Mg2Zn3Al (R-3m), (0001) plane strained biaxially by -1.6% by DFT-PBEsol (remark: without LO-TO splitting) → ω_max(Γ) 340 cm⁻¹
HfCu2 (P6/mmm) by DFT-PBEsol (remark: without LO-TO splitting) → ω_max(Γ) 245 cm⁻¹
W3TaGeSi7 (P4mm) by DFT-PBEsol (remark: without LO-TO splitting) → ω_max(Γ) 444 cm⁻¹
ordered Sn0.5Ge0.25Si0.25 (C2), +2.4% [100] uniaxial strain, lateral dimensions fixed by DFT (r2SCAN) (remark: without LO-TO splitting) → ω_max(Γ) 413 cm⁻¹